Calculations on KGeCl3 [P212121] with r2SCAN+rVV10 yield a strongest infrared line of 248 cm⁻¹, a strength of the strongest infrared line of 162 km/mol per formula unit, a strength per volume of all the infrared lines of 6.16 km/mol per Å³, a share of the strongest infrared line in the strength of all of 20 % and a highest vibration at Γ, without the longitudinal shift of 311 cm⁻¹.
Calculations on CsSbTe2 [R-3m] with r2SCAN+rVV10 yield a strongest infrared line of 76 cm⁻¹, a strength of the strongest infrared line of 1162 km/mol per formula unit, a strength per volume of all the infrared lines of 9.60 km/mol per Å³ and a highest vibration at Γ, without the longitudinal shift of 155 cm⁻¹.
With r2SCAN+D4, we obtain for LaAcMo2N6 [R3] a strongest infrared line of 305 cm⁻¹, a strength of the strongest infrared line of 12978 km/mol per formula unit, a strength per volume of all the infrared lines of 236.14 km/mol per Å³, a share of the strongest infrared line in the strength of all of 41 % and a highest vibration at Γ, without the longitudinal shift of 945 cm⁻¹.
With DFT (r2SCAN), we obtain for Mg2ZnN2 [I4/mmm, No. 139] a strongest infrared line of 359 cm⁻¹, a strength of the strongest infrared line of 2124 km/mol per formula unit, a strength per volume of all the infrared lines of 65.95 km/mol per Å³, a share of the strongest infrared line in the strength of all of 54 % and a highest vibration at Γ, without the longitudinal shift of 738 cm⁻¹.
With r2SCAN+rVV10, we obtain for NaLuCl4 [P2/c, No. 13] a strongest infrared line of 268 cm⁻¹, a strength of the strongest infrared line of 182 km/mol per formula unit, a strength per volume of all the infrared lines of 5.77 km/mol per Å³ and a highest vibration at Γ, without the longitudinal shift of 300 cm⁻¹.
Calculations on CsPaS3 [Pm-3m, No. 221] with r2SCAN+rVV10 yield a strongest infrared line of 273 cm⁻¹, a strength of the strongest infrared line of 4605 km/mol per formula unit, a strength per volume of all the infrared lines of 39.94 km/mol per Å³, a share of the strongest infrared line in the strength of all of 79 % and a highest vibration at Γ, without the longitudinal shift of 273 cm⁻¹.
With r2SCAN+rVV10, we obtain for Ba(OH)2·H2O [Pm, No. 6] a strongest infrared line of 2710 cm⁻¹, a strength of the strongest infrared line of 3240 km/mol per formula unit, a strength per volume of all the infrared lines of 95.55 km/mol per Å³, a share of the strongest infrared line in the strength of all of 41 % and a highest vibration at Γ, without the longitudinal shift of 3693 cm⁻¹.
Calculations on BiCdO2I [Amm2, No. 38] with r2SCAN+rVV10 yield a strongest infrared line of 298 cm⁻¹, a strength of the strongest infrared line of 1546 km/mol per formula unit, a strength per volume of all the infrared lines of 34.43 km/mol per Å³, a share of the strongest infrared line in the strength of all of 42 % and a highest vibration at Γ, without the longitudinal shift of 461 cm⁻¹.
Calculations on GeH2Br2 [P1] with r2SCAN+D4 yield a strongest infrared line of 800 cm⁻¹, a strength of the strongest infrared line of 200 km/mol per formula unit, a strength per volume of all the infrared lines of 6.40 km/mol per Å³, a share of the strongest infrared line in the strength of all of 26 % and a highest vibration at Γ, without the longitudinal shift of 2203 cm⁻¹.
With r2SCAN+rVV10, we obtain for RaBa2Br6 [I4/mmm, No. 139] a strongest infrared line of 97 cm⁻¹, a strength of the strongest infrared line of 499 km/mol per formula unit, a strength per volume of all the infrared lines of 2.18 km/mol per Å³, a share of the strongest infrared line in the strength of all of 66 % and a highest vibration at Γ, without the longitudinal shift of 134 cm⁻¹.